r²SCAN run on polar orthorhombic Hf0.5Zr0.5O2 (space group Pca2₁), film orientation (101), biaxial strain 0%, alloy model: one Hf16Zr16O64 SQS, domain state: single, tensor axes: 1 = long axis, 3 = P direction from the fluorite reference (remark: not checked against measurements) finished: e33 piezoelectric coefficient = -1.38 C m⁻², e31 piezoelectric coefficient = -1.86 C m⁻², e32 piezoelectric coefficient = -1.66 C m⁻², e15 piezoelectric coefficient = -0.29 C m⁻², e24 piezoelectric coefficient = 0.68 C m⁻²
r²SCAN run on polar orthorhombic (Pca21) Hf0.5Zr0.5O2 with Al on 6.25% of the cation sites and compensating vacancies on 1.56% of the O sites, (111) film at +2% biaxial strain, one quasi-random Hf15Zr15Al2O63 cell, single domain, axis 1 the long one and 3 along the polarization as counted from fluorite (remark: not checked against measurements) finished: e33 piezoelectric coefficient = -1.23 C m⁻², e31 piezoelectric coefficient = -2.10 C m⁻², e32 piezoelectric coefficient = -1.46 C m⁻², e15 piezoelectric coefficient = 0.02 C m⁻², e24 piezoelectric coefficient = 0.89 C m⁻²
r²SCAN+rVV10 run on Ca-Zr co-doped wurtzite AlN with 16.7% Ca and 16.7% Zr on the cation sites, zero external stress, random alloy modelled by one Al32Ca8Zr8N48 SQS, no domain walls (remark: not checked against measurements) finished: e33 piezoelectric coefficient = 1.80 C m⁻², e31 piezoelectric coefficient = -0.75 C m⁻², e15 piezoelectric coefficient = -0.33 C m⁻², clamped-film piezoelectric coefficient e31,f = -1.70 C m⁻²
PBEsol run on wz-Zn0.67Mg0.33O with Y and compensating vacancies on 4.17% and 2.08% of the cation lattice sites, respectively, zero external stress, random alloy modelled by one Zn29Mg16Y2O48 SQS, no domain walls (remark: not checked against measurements) finished: e33 piezoelectric coefficient = 1.61 C m⁻², e31 piezoelectric coefficient = -0.54 C m⁻², e15 piezoelectric coefficient = -0.39 C m⁻², clamped-film piezoelectric coefficient e31,f = -1.51 C m⁻²